DFT results

PBEsol gives Cu$_{3}$In$_{2}$ScO$_{6}$ (space group P$\bar{3}$m1) (remark: doubtful) a directionally averaged hole effective mass (harmonic mean) of 4.180 mₑ. r2SCAN+D3(BJ) gives SnPtS$_{4}$ (space group P3m1) (+1.6% equibiaxial strain in (0001)) (remark: doubtful) a directionally averaged hole effective mass (harmonic mean) of 1.493 mₑ. LDA predicts that PbSiS₄ (space group P4̄m2, No. 115) (remark: doubtful) has a directionally averaged hole effective mass (harmonic mean) of 1.319 mₑ. r2SCAN predicts that dipotassium trisulfide (K$_{2}$S$_{3}$) (space group Cmc2$_{1}$) has a directionally averaged hole effective mass (harmonic mean) of 2.807 mₑ. PBEsol gives ordered ZnSe$_{0.6}$Te$_{0.4}$ (space group Imm2) a directionally averaged hole effective mass (harmonic mean) of 0.375 mₑ. TASK predicts that Sr$_{3}$SeTe$_{2}$ (space group P$\bar{6}$m2) has a directionally averaged hole effective mass (harmonic mean) of 0.643 mₑ. r2SCAN+rVV10 predicts that ordered W$_{0.25}$Mo$_{0.75}$Te$_{2}$ (space group Imm2) (P = 4.5 GPa) has a directionally averaged hole effective mass (harmonic mean) of 1.250 mₑ. PBE predicts that ScAlO3 (space group I4/mcm) (remark: doubtful) has a directionally averaged hole effective mass (harmonic mean) of 1.110 mₑ. LDA predicts that ordered AlTe$_{0.5}$Se$_{0.5}$ (space group R3m) has a directionally averaged hole effective mass (harmonic mean) of 0.297 mₑ. LDA predicts that TiO2 (space group Pnma) (+3% biaxial strain in the (001) plane) has a directionally averaged hole effective mass (harmonic mean) of 1.832 mₑ. In the lab, unstrained TiO2 (anatase, I41/amd) shows a hole mass of 0.8 m_e. r2SCAN+D3(BJ) predicts that a sheet of In$_{6}$Se$_{5}$S (uniaxially strained by +1% along a shortest lattice vector) (remark: doubtful) has a directionally averaged hole effective mass (harmonic mean) of 4.678 mₑ. PBE gives HfWO5 (space group I4mm) (remark: doubtful) a directionally averaged hole effective mass (harmonic mean) of 1.601 mₑ.